Q: What does optPBE-vdW give for a neutral Pd vacancy defect (Vac_Pd) (next to 10 Pd and 2 Y) in YPd7 (Fm-3m, No. 225) (palladium-rich, 32 atoms/cell) (remark: doubtful: it includes the strain energy of another functional's geometry)?
A: The ΔEf is 1.03 eV.

Q: What does vdW-DF-cx give for a neutral Ti vacancy defect (Va_Ti) (site 3 of 4) in ZrTi4VN6 (P1, No. 1) (relative to the pure elements, supercell of 36 atoms) (remark: doubtful: it includes the strain energy of another functional's geometry)?
A: The ΔEf is 3.52 eV.